Computed values

compound; space group; theory; remark; ΔEf [eV/atom]; lab value
AlAgGeS₄; P1, no. 1; PET-MAD-S 1.6 (machine-learned potential); -; -0.6; -
AlNi₄La; Cmmm, no. 65; GGA-PBEsol; -; -0.5; AlNi4La (P6/mmm): formation enthalpy -246.8 kJ/mol (298 K)
Hf3ZrRu4; Fmmm; HSE; doubtful: it includes the strain energy of another functional's geometry; -1.0; -
Hf₅Se₄; I4/m, no. 87; PET-OMat-S (machine-learned potential); -; -0.9; -
Ga₂Ti₆C; Fm-3m, no. 225; GGA-PBEsol; -; -0.5; -
Ag₅FI₄; I4/mmm, no. 139; PET-MAD-S 1.6+D3(BJ) (machine-learned potential); -; -0.5; -
Mn₂V; Fd-3m, no. 227; MACE-MPA-0 (machine-learned potential); -; -0.1; -
CeCs₂Br₆; P-3m1, no. 164; PBEsol+D3(BJ); -; -2.0; -
CoRh₂Se₆; C2/m, no. 12; r²SCAN; doubtful: it includes the strain energy of another functional's geometry; -0.4; -
Ni₃Ir₂CoSi₆; P4mm, no. 99; GGA-PBEsol; -; -0.5; -
RuTi₃; P4/mmm, no. 123; RPA@PBEsol; doubtful: it includes the strain energy of another functional's geometry; -0.3; -
Ta₂HfSiC₄; R3m, no. 160; GGA-PBEsol; -; -0.4; -